DFT results

According to PBE0@PBE, monoclinic Hg3K2S8Si2 (C2) (in the unit cell of K2Hg3Ge2S8) has a theoretical direct gap Eg,dir of 3.966 eV. According to DFT (r2SCAN), monoclinic Ge3S3Sb2Te3 (Cm) ((100) in-plane biaxial strain of +1.5%, no out-of-plane cell relaxation) has an average distance from each atom to its closest neighbor of 2.552 angstrom, a distance from tellurium to the closest atom in its first coordination shell of 2.722 angstrom and a distance from Te to its farthest first-shell neighbor of 3.419 angstrom.